r2SCAN gives Li2EuN2 (P-3m1, #164) a magnetization M of 1.00 μB per atom.
r2SCAN predicts that a (110)-oriented YPd2 surface (Imma, #74) has a work function of 3.58 eV.